First-principles data

At the r²SCAN+D3(BJ) level, As1 Bi7 S12 (space group Pm, No. 6) shows a mean As–neighbor distance (3 nearest neighbors) of 2.411 Å and a mean Bi–neighbor distance (3 nearest neighbors) of 2.688 Å.
At the r2SCAN level, As1 B4 Ga1 P3 Sb1 (space group P1, No. 1) shows a mean As–neighbor distance (3 nearest neighbors) of 2.095 Å.